Calculated properties

Q: What does r2SCAN+rVV10 give for CsCmTe2 [P63/mmc]?
A: The hole mass (in the ab plane) is 0.51 m_e.

Task: estimate the DFT-r2SCAN result for VSr$_3$N$_3$ [Cmcm, No. 63].
Answer: gap slope with pressure -0.9 meV/GPa, calculated gap slope with log volume 0.07 eV, calculated least direct gap slope with log volume 1.27 eV and hydrostatic bulk modulus 76.9 GPa

Task: estimate the GW (G0W0 from r2SCAN) result for Cd$_2$Si$_2$AsP$_3$ [C2, No. 5].
Answer: calculated band gap 2.0 eV

Q: What does DFT-r2SCAN give for NiPt$_2$Si [Fmmm, No. 69]?
A: The resistivity times mean free path along worst axis is 36.5 ×10⁻¹⁶ Ω m².